Calculated properties

At the DFT-HSE06 level, an In dangling bond (backed by two P and one O) near the interface of Al2O3 on In-terminated InP(001) (0.5 Å into the InP from interface 1, the upper cation-terminated (001) face of InP against Al2O3, total charge 0, reaction: In• + HCl → In-Cl + H) (remark: one path at one site in one model; not checked against measurements) shows an E(separated products) − E(separated reactants) of 0.72 eV.
According to RPBE, N diffusion along the Σ = 5 symmetrical [001] tilt boundary on the (210) plane in body-centred cubic W (remark: the same calculation in r2SCAN missed its lab check) has a Q = E_f + E_m along [001] (E_f = 0 if no defect must form) of 0.92 eV, a Q = E_f + E_m along [1-20] (E_f = 0 if no defect must form) of 1.84 eV, an activation energy in the easiest direction minus the bulk value of 0.24 eV and a difference between grain-boundary and bulk activation energies plus segregation energy (lowest-barrier direction) of -2.52 eV.
According to transition-state theory on rev-vdW-DF2 with r²SCAN+rVV10's prefactor, an isolated Sb adatom on H-terminated Si(100)-(2×1) (one H per dimer atom) (remark: the same calculation in r2SCAN+rVV10 missed its lab check on barriers) has a hop frequency per pathway in the easiest direction at 25 °C of 2.8e-18 s⁻¹, a hop frequency per pathway in the easiest direction at 100 °C of 3.7e-12 s⁻¹, a hop frequency per pathway in the easiest direction at 250 °C of 3.4e-05 s⁻¹ and a hop frequency per pathway in the easiest direction at 400 °C of 0.25 s⁻¹.
According to ωB97M-V/C-PCM//B3LYP-D4, the aqueous cleavage of the Zn-O bond of Zn(OH)(H2O)2-OZn(OH)(H2O)2 (a cluster model of an oxide of In, Ga, Zn or Sn, such as IGZO or ITO) by two HF (3 further explicit waters, etchant at 1 mol/L, its parts already together, a path on which the metal first binds the new group) (remark: this method missed its lab check; includes the metal's uptake of water; the metal may hold too few waters; forms with a further bridge, which can be much lower, were left out) has a ΔG of the reactant complex vs. separated reactants (25 °C) of -73.2 kJ/mol, a ΔG‡(TS1) vs. separated reactants (Zn–F formation, 25 °C) of -62.7 kJ/mol, a ΔG for forming the first intermediate, with the bond unbroken and a new non-water ligand on the metal, from the separate reactants at 25 °C of -90.1 kJ/mol, a Gibbs free energy of TS2 (Zn–F bond formation) relative to the separated reactants at 25 °C of -57.7 kJ/mol, a free energy of intermediate 2, with the bond unbroken and a new non-aqua ligand on the metal centre, relative to the isolated reactants at 25 °C of -88.3 kJ/mol and a TS3 free energy referenced to the free reactants (H transfer, 25 °C) of -42.5 kJ/mol.
According to r²SCAN+rVV10, a surface O atom (bonded to 3 Zr, and to Zr of the adsorbate; 0.9 Å below the adsorbate-free surface's top heavy atom) beside the adsorbed product of the step O-Zr(C5H5)(NMe2)2* → O-Zr(C5H5)(NMeCH2)* + HNMe2 (earlier: ZrCp(NMe2)3 binds at O-H and loses NMe2 as HNMe2) on hydroxylated monoclinic ZrO2(-111), with 4.5 bridging OH per nm² (coverage 0.75 per nm²) (remark: the product may have lower forms) has a min. O-Zr bond distance of 2.18 angstrom, a largest bond length d(O–Zr) of 2.44 angstrom and a substrate–adsorbate bond distance d(O–Zr) of 2.12 angstrom.
At the r²SCAN+rVV10 level, acetic acid adsorbed on β-Si3N4(0001) with 6.0 Si-H and 6.0 NH per nm² (coverage 0.67 per nm², intact) shows an energy cost of deforming the surface to its adsorbed geometry of 0.03 eV, an energy cost of distorting the adsorbate from its free geometry to its adsorbed geometry of 0.01 eV, an adsorbate-slab interaction energy, excluding deformation energies of -0.60 eV and a nonlocal dispersion contribution to the adsorption energy of -0.20 eV.
According to DFT-r2SCAN, a Ga atom (bonded to 3 O and 1 H; to 4 O without the defect; 1.71 Å from the defect) at an O vacancy holding two H (charge +2; as one H on metal and a hydroxyl; the missing O was bonded to 3 Ga; nearest metals Ga at 1.9 Å, Ga at 1.9 Å, Ga at 3.1 Å, Ga at 3.8 Å and Ga at 3.9 Å) in amorphous oxide of In and Ga in the atomic ratio 1:5 (remark: not checked against measurements; a learned potential made the glass; without the cell's charged background, about 0.2 eV higher per unit of positive charge; with the core hole its sign may differ) has a Ga 1s binding energy shift without final-state effects, relative to the Ga average in the defect-free film of 0.96 eV and a Ga 1s binding energy shift in the initial-state approximation, relative to the same atom without the defect of 0.57 eV.
At the DFT-PBEsol level, the band of the O-H stretch of hydrogen-bonded OH bonded to Si (one mode per cell) at the reacting site after the step O-H* + Hf(OEt)4 → O-Hf(OEt)3* + EtOH on α-cristobalite SiO2(101) with 4.9 single silanols per nm² (1.6 nm² cell) (remark: not checked against measurements; the product may have lower forms; rough, from few k-points) shows a sum of the two in-plane components of the infrared intensity per cell of 1900 km/mol.
At the DFT-PBEsol level, the Σ3 (111)[1-10] symmetric tilt grain boundary in fluorite CoSi2 (30-site bicrystal supercell, smallest width 3.8 Å, 15 Å between boundaries, stretched along the boundary normal at 0 K with lateral dimensions fixed, 450 eV energy cutoff) (remark: not checked against measurements; a lower structure of the boundary may exist; the cell has a further fault beside this boundary; usually a few % past an instability) shows a theoretical tensile strength (peak normal stress) of 29.1 GPa.
According to RPBE//rev-vdW-DF2, the reaction Al(C2H5)2(Cp)* → Al(C2H5)2* + (Cp)* on Al/Cu-terminated η2-CuAl(001) (axes b < c < a) (remark: this method puts whole depositions too far uphill; an adsorbate's ring lies on the surface, and has nearly left its metal) has a ΔE_r (each adsorbed species calculated separately) of -0.65 eV.
At the DFT-HSE06 level, aluminum-site lithium neighboring aluminum-site zinc in aluminium nitride (AlN) (charge -1, spin 1, about Cs symmetry, nucleus: N with 3 Al at 1.90 to 1.91 Å and 1 Li at 2.23 Å, with the most spin) shows a PAW-sphere p spin population of the atom of 0.499 electrons.
At the DFT-r2SCAN level, the 18 Zn atoms in a-In–Ga–Zn–O with cation ratio In:Ga:Zn = 1:2:1 (melt-quench model no. 7, without defects) (remark: not checked against measurements; a learned potential made the glass) shows an initial-state Zn 1s core-level shift (CLS) from the mean binding energy of all Zn sites, averaged over the 15 with 4 O nearest neighbours of 0.06 eV.